Q: What does HSE06 give for tetragonal GaNiZr4 (space group P4/mcc, No. 124)?
A: The volume is 19.4 Å³/atom.

Q: What does PBEsol give for a (001) film of CaRuO3 (about 8 Å thick, with S for the outermost O)?
A: The magnetic moment is 0.07 μB/atom.

Q: What does r2SCAN give for orthorhombic ZnNi2La2(100) (space group Immm, No. 71) (8.6 Å slab)?
A: The density of states within about 0.2 eV of the Fermi level is 0.930 states/eV per atom.

Task: estimate the optPBE-vdW result for a neutral interstitial nitrogen atom (N_{i}) in hexagonal Ni6PtGe (space group P-6m2, No. 187) (24-atom supercell, referenced to the pure elements) (remark: doubtful: it includes the strain energy of another functional's geometry).
Answer: formation energy 0.71 eV

Q: What does HISS give for trigonal AgCsTeCl6(11-20) (space group P312, No. 149) (6.9 Å slab) (remark: doubtful: it includes the strain energy of another functional's geometry)?
A: The surface energy is 0.08 J/m2.

Task: estimate the r2SCAN result for tetragonal In2Mn2NbTa3 (space group I4/mmm, No. 139).
Answer: calculated band gap 0.00 eV

Task: estimate the BEEF-vdW result for a substitutional copper impurity at the lead site (Cu_{Pb}) in orthorhombic ZrPbO3 (space group Imma, No. 74) (substituted fraction x = 1/8) (remark: doubtful: it includes the strain energy of another functional's geometry).
Answer: substitution energy 3.51 eV

Task: estimate the LDA result for a neutral strontium vacancy defect (Vac_{Sr}) in monoclinic Pd2SrS4 (space group P21/m, No. 11) (28-atom supercell, referenced to the pure elements) (remark: doubtful: it includes the strain energy of another functional's geometry).
Answer: formation energy 6.02 eV

Q: What does r²SCAN+SOC give for C substituting for N in Ba2PdCuN (space group P4/mmm) (1 in 6)?
A: The substitution energy is 2.13 eV.

Q: What does HISS+SOC give for an atomically thin sheet of monoclinic ordered HfS1.5Te0.5 (space group C2/m, No. 12) (4L)?
A: The calculated band gap is 0.65 eV.

Task: estimate the r2SCAN result for Fe3GaAl2 (space group P4/mmm) (remark: doubtful).
Answer: magnetic moment 0.39 μB/atom

Q: What does optB86b-vdW+U+SOC give for cubic GdMg3(110) (space group Fm-3m, No. 225) (5.1 Å slab) (remark: not the ground state)?
A: The work function is 3.52 eV.

Task: estimate the PBEsol result for orthorhombic Pt2Ta(110) (space group Immm, No. 71) (11.4 Å slab).
Answer: calculated band gap 0.00 eV

Q: What does GAM give for Hg substituting for In (site 2 of 3) in In3Al5P6As2 (space group Pm) (1 in 6) (remark: doubtful: the moment doesn't fit the electron count, so bands are partly filled on this k-mesh)?
A: The calculated widest gap near the Fermi level is 1.489 eV and the calculated gap between filled and empty levels is 0.000 eV.

Q: What does r²SCAN+rVV10 give for monoclinic WMoSn2Pt2S12 (space group C2, No. 5) (remark: doubtful)?
A: The electron effective mass is 0.76 m_e.

Q: What does PBEsol give for tetragonal Mo3Ta5(110) (space group P4/mmm, No. 123) (11.4 Å slab)?
A: The density of states within about 0.2 eV of the Fermi level is 0.815 states/eV per atom.

Task: estimate the PBEsol result for monoclinic Ga2AgSc8(110) (space group C2/m, No. 12) (13.3 Å slab).
Answer: work function 3.31 eV

Task: estimate the HSE06 result for orthorhombic MoZrSi (space group Pnma, No. 62).
Answer: calculated band gap 0.00 eV

Task: estimate the PBEsol result for monoclinic In2Au3Pt (space group C2/m, No. 12).
Answer: density of states within about 0.4 eV of the Fermi level 0.338 states/eV per atom

Q: What does PBEsol give for ZrNbCN (space group P3m1)?
A: The density of states within about 0.4 eV of the Fermi level is 0.225 states/eV per atom.

Q: What does r2SCAN give for cubic AlCoTaLi(110) (space group F-43m, No. 216) (16.6 Å slab)?
A: The surface energy is 2.35 J/m2.

Task: estimate the HISS result for monoclinic SnZrHfS2Te3Se (space group Cm, No. 8).
Answer: density of states within about 0.4 eV of the Fermi level 0.196 states/eV per atom

Task: estimate the r2SCAN result for monoclinic GaAgOS(001) (space group P21/c, No. 14) (14.6 Å slab).
Answer: electron affinity 4.53 eV

Q: What does PBEsol give for CoNiW2P4 (space group P-3m1)?
A: The formation energy is -0.61 eV/atom.